{"formula": "clean (100)-oriented TiN surface", "case": "reaction SiH2I2 → SiH2I* + I* at a full inhibitor layer of aniline (bound by aniline → C6H6N* + ½ H2; 4.5 per nm²), less one molecule per cell,, in-plane cell area 1.78 nm²", "xc": "r2SCAN+rVV10", "remark": "an unconfirmed saddle", "QTAIM charge of the reacting Ti atom at the transition state [e]": 1.87, "QTAIM charge of the reacting Si atom at the transition state [e]": 2.27, "QTAIM charge of the reacting I atom at the transition state [e]": -0.50}